Calculated properties

According to r2SCAN+rVV10, SrHgBiSb [I4/mmm, no. 139] has a net magnetic moment μ of 0.00 μB/atom.

At the r2SCAN level, Rh3CdIn2 [P-3m1] shows a net magnetic moment μ of 0.00 μB/atom.

According to r2SCAN+rVV10, Li₂HgSnTe₄ [I4̄2m, no. 121] has a net magnetic moment μ of 0.00 μB/atom.

At the r2SCAN level, WSb2O6 [P21] shows a net magnetic moment μ of 0.00 μB/atom.

According to r2SCAN+rVV10, Cs2GeSe4 [C2/m] has a net magnetic moment μ of 0.00 μB/atom.

According to r2SCAN+rVV10, KLiBe₂F₆ [P1, no. 1] has a net magnetic moment μ of 0.00 μB/atom.

At the r2SCAN+D4 level, NbOBr₃ [Imm2, no. 44] shows a net magnetic moment μ of 0.00 μB/atom.

According to HSE06, Li₂MgGe [F4̄3m, no. 216] has a net magnetic moment μ of 0.00 μB/atom.

At the r2SCAN level, YPbH₂ [P6₃/mmc, no. 194] shows a net magnetic moment μ of 0.00 μB/atom.

At the r2SCAN+rVV10 level, SrHgI [P4/nmm, no. 129] shows a net magnetic moment μ of 0.00 μB/atom.

At the r2SCAN+D4 level, Cd(OH)Cl [P6₃mc, no. 186] shows a net magnetic moment μ of 0.00 μB/atom.

At the r2SCAN level, Li3P [P6/mmm] shows a net magnetic moment μ of 0.00 μB/atom.

According to r2SCAN, CsCl-type RuGa has a net magnetic moment μ of 0.00 μB/atom.

At the r2SCAN level, NbMnSi [P6̄2m, no. 189] shows a net magnetic moment μ of 0.00 μB/atom.

At the r2SCAN level, Au₃HgBi₂ [P6̄m2, no. 187] shows a net magnetic moment μ of 0.00 μB/atom.

According to r2SCAN, SrCoO₂ [Cmmm, no. 65] has a net magnetic moment μ of 0.00 μB/atom.

At the r2SCAN level, Li3SmSb2 [P-3m1] (remark: 4f moments left out) shows a net magnetic moment μ of 0.00 μB/atom.

According to HSE06, celsian (BaAl₂Si₂O₈) has a net magnetic moment μ of 0.00 μB/atom.

At the r2SCAN+rVV10 level, thoreaulite (SnTa₂O₆) shows a net magnetic moment μ of 0.00 μB/atom.

According to rev-vdW-DF2, Tl₂S [P4₂/mnm, no. 136] has a net magnetic moment μ of 0.00 μB/atom.

At the r2SCAN level, Sr₂Au₂GeSi [P6̄m2, no. 187] shows a net magnetic moment μ of 0.00 μB/atom.

At the r2SCAN level, Pd₂Be [I4/mmm, no. 139] shows a net magnetic moment μ of 0.00 μB/atom.

At the r2SCAN level, CsNbF₆ [R3̄, no. 148] shows a net magnetic moment μ of 0.00 μB/atom.

According to r2SCAN+rVV10, Ag₂Al₂Te₃S [C2, no. 5] has a net magnetic moment μ of 0.00 μB/atom.

At the r2SCAN level, Li₂HgB₂ [R3̄m, no. 166] shows a net magnetic moment μ of 0.00 μB/atom.

According to r2SCAN, Yb₃HgPbH₂ [I4mm, no. 107] has a net magnetic moment μ of 0.00 μB/atom.

At the r2SCAN+rVV10 level, RuBr₂F [Immm, no. 71] (remark: the magnetic order is undecided) shows a net magnetic moment μ of 0.25 μB/atom.

According to r2SCAN, LaAcO₂ [P4/mmm, no. 123] has a net magnetic moment μ of 0.00 μB/atom.

At the r2SCAN+rVV10 level, YAuSe2 [R-3m] shows a net magnetic moment μ of 0.00 μB/atom.

According to r2SCAN+rVV10, La6Ge2I5Br2 [C2/m] has a net magnetic moment μ of 0.00 μB/atom.

According to r2SCAN, TlCa₂AsTe₄ [P2₁/m, no. 11] has a net magnetic moment μ of 0.00 μB/atom.

At the r2SCAN+rVV10 level, KAuTe2 [P4/mbm] shows a net magnetic moment μ of 0.00 μB/atom.